DFT results

formula	system	functional	remark	result
AlGaTe3 quintuple layer of α-In2Se3 type (Te-Ga-Te-Al-Te from the top)	the polar form is the one with its fourfold metal below, in the reversed form with its fourfold metal above, on the polar form's lattice	LDA	not checked against measurements; the gap closes away from the polar form, so it's sensitive to the k-mesh; the polar form is unstable	energy relative to the polar phase -404.70 meV per 5-atom cell
an α-In2Se3-type monolayer of GaInSe3 (Se-Ga-Se-In-Se from the bottom)	the polar form is the one with its fourfold metal below, in the reversed form with its fourfold metal above, on the polar form's lattice	r2SCAN+rVV10	not checked against measurements	energy relative to the polar phase 460.90 meV per 5-atom cell; V(top vacuum) − V(bottom vacuum) 1.145 V
α-In2Se3-type monolayer Ga2SSe2 (Se-Ga-S-Ga-Se, bottom to top)	in a form with both metals fourfold, on the polar form's lattice	PBEsol	not checked against measurements	energy relative to the polar phase 71.47 meV per 5-atom cell
AlInSe3 quintuple layer of α-In2Se3 type (Se-In-Se-Al-Se from the top)	the polar form is the one with its fourfold metal below, in a form that is polar, but stacked as AbBaC, on its own relaxed lattice	r2SCAN+rVV10	not checked against measurements	energy relative to the polar phase -3.58 meV per 5-atom cell
an α-In2Se3-type monolayer of In2Se2Te (Se-In-Se-In-Te from the bottom)	the polar form is the one with its fourfold metal below, in a form that is polar, but stacked as AbBaC, on its own relaxed lattice	r2SCAN	not checked against measurements	energy relative to the polar phase 7.11 meV per 5-atom cell
α-In2Se3-type monolayer Ga2SeTe2 (Te-Ga-Se-Ga-Te, bottom to top)	lowest form kept from a search in a 1×1 cell, on the polar form's lattice, space group Amm2	r2SCAN+rVV10	not checked against measurements; the gap closes away from the polar form, so it's sensitive to the k-mesh; the polar form has no barrier to reversal; only roughly relaxed, and may have returned to the polar or another known form	energy relative to the polar phase -146.00 meV per 5-atom cell
α-In2Se3-type Al2Se2Te QL, atomic order Se-Al-Se-Al-Te (bottom first)	the polar form is the one with its fourfold metal below, in the reversed form with its fourfold metal above, on the polar form's lattice	LDA	not checked against measurements; the gap closes away from the polar form, so it's sensitive to the k-mesh	energy relative to the polar phase 82.10 meV per 5-atom cell